CsCu3Se2 in C2/m, monoclinic by DD-r2SCANH with spin-orbit coupling => excess of the least direct gap over the band gap by DD-r2SCANH 0.00 eV
Sr3Ir2O8 in P-6, hexagonal by r2SCAN meta-GGA => bulk modulus 108 GPa
TiS2 in R-3m by r2SCAN+D4 => bulk modulus 37 GPa; vs expt.: TiS2 (P-3m1): bulk modulus 45.9 GPa
CoPt8 in I4/mmm, tetragonal, double counting: fixed, bands: r2scan, kelvin: 600 by r2SCAN+DMFT at 600 K with a fixed double counting => resistivity's change with a tenth of the assumed scattering rate 57 %
ordered SiTe0.5S1.5 in C2, monoclinic by r2SCAN+rVV10, harmonic => lowest optical phonon at Γ (negative if imaginary) by r2SCAN 78 cm⁻¹, highest phonon at Γ without the LO shift by r2SCAN 527 cm⁻¹, lowest phonon among the waves that double the cell (negative if imaginary) by r2SCAN 31 cm⁻¹, most imaginary phonon (negative, or 0 if there is none) by r2SCAN 0 cm⁻¹, top of the phonon spectrum by r2SCAN 564 cm⁻¹, mean phonon frequency by r2SCAN 268 cm⁻¹
AlTiCl6 in P-31m by r2SCAN+U+rVV10 => bulk modulus 16 GPa
Sb2OSeS in C2/m, monoclinic by HSE06+D3 => volume 21 Å³ per atom
As2Se3 in R-3m, rhombohedral by HSE06+D3 => calculated band gap 0.6 eV; vs expt.: As2Se3 (amorphous): optical gap 1.7 eV (optical absorption edge)
TiGa3 in I4/mmm, tetragonal by r2SCAN meta-GGA => density 6.95 g/cm³, energy above competing phases 28 meV/atom, cohesive energy 3.67 eV/atom, states at Fermi level 0.26 per eV per atom
LiCa3Ni8O16 in Pm, monoclinic by r2SCAN meta-GGA => formation energy -1.6 eV per atom
Mg2NiAl3 in P6_3/mmc, hexagonal by anisotropic Eliashberg theory in r2SCAN => superconducting temperature by anisotropic Eliashberg theory in r2SCAN 0.0 K
KNbMo2Si6N12 in P6_3/mcm, hexagonal by r2SCAN meta-GGA => density 4.15 g/cm³, energy above competing phases -31 meV/atom, cohesive energy 5.89 eV/atom
TiSiO4 in Cmcm, orthorhombic by a learned potential, harmonic, on a structure that the potential relaxed and DFT didn't => lowest optical phonon at Γ (negative if imaginary) by a learned potential 52 cm⁻¹, highest phonon at Γ without the LO shift by a learned potential 1030 cm⁻¹, lowest phonon among the waves that double the cell (negative if imaginary) by a learned potential 3 cm⁻¹, most imaginary phonon (negative, or 0 if there is none) by a learned potential 0 cm⁻¹, top of the phonon spectrum by a learned potential 1174 cm⁻¹, mean phonon frequency by a learned potential 489 cm⁻¹
PbMoO4 in P2_1/c, monoclinic by r2SCAN+U => bulk modulus 37 GPa; vs expt.: PbMoO4 (I41/a): bulk modulus 72 GPa
Cu2Ag2Sn in P2_1/m, monoclinic by r2SCAN+rVV10 => bulk modulus 115 GPa
HfTa2N in P4/nmm, tetragonal, (110) slab by r2SCAN meta-GGA => work function 4.0 eV
Zn3NiO4 in Cm, monoclinic by r2SCAN+U (remark: the magnetic order is undecided) => largest atomic moment 1.66 μB, magnetisation 0.00 T, lead of parallel spins over the best other order -1 meV per magnetic atom
GdAu3O6 in P6_3mc, hexagonal by r2SCAN meta-GGA => density 9.73 g/cm³, energy above competing phases -25 meV/atom, cohesive energy 4.25 eV/atom
CaV4O11 in C2/m, monoclinic by r2SCAN meta-GGA => shear modulus 23 GPa, Young's modulus 56 GPa
AgAuSiSe3 in Cc, temperature: 600, bands: hse06, carriers: electrons, doping: 19 by phonons at Γ and the response to a field (r2SCAN+rVV10) => static permittivity, as AMSET was given it 10.2, polar phonon's effective energy 18 meV
Sr2Ti5O12 in Amm2, orthorhombic by r2SCAN meta-GGA => formation energy -3.4 eV per atom
BeTe in P63mc by G0W0 with spin-orbit coupling => calculated band gap 3.1 eV; vs expt.: BeTe (zinc blende, F-43m): band gap 2.8 eV (300 K, indirect, optical reflection)
SrCuZn2 in R-3m, rhombohedral by r2SCAN meta-GGA => phonon-limited resistivity at 300 K 18 μΩ cm
Zn3SnSb4 in I-42m, tetragonal by r2SCAN meta-GGA => shear modulus 9 GPa, Young's modulus 25 GPa
Ca2AuBi in Fm-3m, cubic by r2SCAN+rVV10 => density 7.57 g/cm³, energy above competing phases 41 meV/atom, cohesive energy 3.62 eV/atom, states at Fermi level 0.00 per eV per atom
ScMgNiGa2Al10 in P4mm, tetragonal by DFT (PBEsol) => magnetic moment 0.0 μB per atom
PrNdTe2 in P-3m1, trigonal by r2SCAN+rVV10 => bulk modulus 61 GPa
Tl4Si2Te5Se in P2_1, monoclinic by r2SCAN+rVV10 => formation energy -0.3 eV per atom
La4InO3 in P63/mmc, (10-15) surface by r2SCAN meta-GGA => surface energy 0.9 J/m²
Y3NiRh2 in Pnma, orthorhombic, (230) slab, spin polarisation off by r2SCAN meta-GGA => work function 3.5 eV
Y3AlO6 in Cmc2_1, orthorhombic by r2SCAN meta-GGA => magnetic moment 0.0 μB per atom
TlCu2TaTe4 in Ama2, orthorhombic, temperature: 600, bands: hse06, doping: 21 by Boltzmann transport at a constant relaxation time (r2SCAN's bands fitted to HSE06's, with spin-orbit coupling) => Seebeck coefficient with 10²¹ electrons per cm³ at 600 K from the bands alone -97 μV/K, conductivity mass with 10²¹ electrons per cm³ at 600 K 1.73 mₑ, complexity factor with 10²¹ electrons per cm³ at 600 K 1.0, peak power factor with electrons at 600 K for 10 fs 17.4 μW/(cm K²), peak power factor with electrons at 600 K for 10 fs along the best axis 20.5 μW/(cm K²), ratio of the best axis's peak power factor with electrons at 600 K to the worst axis's at that doping 1.3